DFT results

Formula	Space group	Case	Functional	Remark	DOS within ~0.4 eV of EF [states/eV per atom]
SnSi₅Ge₅C	Pm, monoclinic	substitutional Al impurity at the Si site (Al(Si)) (site 1 of 5), 1 out of 10	DFT (PBE)	-	0.111
HfNbS₄	P-3m1, trigonal	-	PBE+D3(BJ)	-	0.343
CdZn₅	P-6m2, hexagonal	neutral vacant Zn site (Va(Zn)) (site 2 of 3), 24-atom host supercell	r2SCAN meta-GGA	-	0.251
Cs₂TaCl₆	Fm-3m, cubic	-	TPSS	doubtful: the average over energy may be far from the value at the Fermi level itself, and can even change the other way	0.556